DFT results

## AgCrO8P2 (P-1), temp. 600 K
r2SCAN+U results
frequency ω at which the normalized cumulative κL of 100 nm grains reaches 50%: 87 cm^-1
frequency ω at which the normalized cumulative κL of 100 nm grains reaches 90%: 309 cm^-1

## BaCa2O8V2 (R-3), temp. 300 K
DFT-r2SCAN results
frequency ω at which the normalized cumulative κL of 100 nm grains reaches 50%: 94 cm^-1
frequency ω at which the normalized cumulative κL of 100 nm grains reaches 90%: 406 cm^-1

## P2PdRb2 (Cmcm), temp. 300 K
r2SCAN+rVV10 results
frequency ω at which the normalized cumulative κL of 100 nm grains reaches 50%: 42 cm^-1
frequency ω at which the normalized cumulative κL of 100 nm grains reaches 90%: 129 cm^-1

## FePtSn2Ta2 (I-42d), temp. 600 K
DFT-r2SCAN results
frequency ω at which the normalized cumulative κL of 100 nm grains reaches 50%: 66 cm^-1
frequency ω at which the normalized cumulative κL of 100 nm grains reaches 90%: 136 cm^-1

## thiospinel CoRh2S4 (Fd-3m), temp. 600 K
DFT-r2SCAN results
frequency ω at which the normalized cumulative κL of 100 nm grains reaches 50%: 83 cm^-1
frequency ω at which the normalized cumulative κL of 100 nm grains reaches 90%: 136 cm^-1

## CuLaMnSe3 (P21/m), temp. 300 K
DFT-r2SCAN results
frequency ω at which the normalized cumulative κL of 100 nm grains reaches 50%: 44 cm^-1
frequency ω at which the normalized cumulative κL of 100 nm grains reaches 90%: 114 cm^-1

## Ba2IrO4 (I41/acd), at 300 K
DFT-r2SCAN results
frequency ω at which the normalized cumulative κL of 100 nm grains reaches 50%: 63 cm^-1
frequency ω at which the normalized cumulative κL of 100 nm grains reaches 90%: 325 cm^-1

## AgIn3Sb2Te2 (P-4m2), at 300 K
r2SCAN+rVV10 results
frequency ω at which the normalized cumulative κL of 100 nm grains reaches 50%: 39 cm^-1
frequency ω at which the normalized cumulative κL of 100 nm grains reaches 90%: 82 cm^-1

## NiO4SnZn (Imma), temp. 300 K
r2SCAN+U results
frequency ω at which the normalized cumulative κL of 100 nm grains reaches 50%: 89 cm^-1
frequency ω at which the normalized cumulative κL of 100 nm grains reaches 90%: 225 cm^-1

## SrMg5P4 (P-3m1), at 300 K
DFT-r2SCAN results
frequency ω at which the normalized cumulative κL of 100 nm grains reaches 50%: 94 cm^-1
frequency ω at which the normalized cumulative κL of 100 nm grains reaches 90%: 274 cm^-1

## monoclinic Cu2S3Si, temp. 300 K
DFT-r2SCAN results
frequency ω at which the normalized cumulative κL of 100 nm grains reaches 50%: 48 cm^-1
frequency ω at which the normalized cumulative κL of 100 nm grains reaches 90%: 157 cm^-1

## Cd2ClP3 (C2/c), temp. 300 K
DFT-r2SCAN results
frequency ω at which the normalized cumulative κL of 100 nm grains reaches 50%: 47 cm^-1
frequency ω at which the normalized cumulative κL of 100 nm grains reaches 90%: 231 cm^-1

## MgO6Si2Zn (C2/c), temp. 300 K
DFT-r2SCAN results
frequency ω at which the normalized cumulative κL of 100 nm grains reaches 50%: 99 cm^-1
frequency ω at which the normalized cumulative κL of 100 nm grains reaches 90%: 366 cm^-1

## AlAuTe (C2/m), temp. 600 K
r2SCAN+rVV10 results
frequency ω at which the normalized cumulative κL of 100 nm grains reaches 50%: 35 cm^-1
frequency ω at which the normalized cumulative κL of 100 nm grains reaches 90%: 83 cm^-1

## FeGeRuTi (F-43m), temp. 600 K
DFT-r2SCAN results
frequency ω at which the normalized cumulative κL of 100 nm grains reaches 50%: 140 cm^-1
frequency ω at which the normalized cumulative κL of 100 nm grains reaches 90%: 251 cm^-1

## HgGa4As4Se (R3m), at 600 K
r2SCAN+rVV10 results
frequency ω at which the normalized cumulative κL of 100 nm grains reaches 50%: 79 cm^-1
frequency ω at which the normalized cumulative κL of 100 nm grains reaches 90%: 151 cm^-1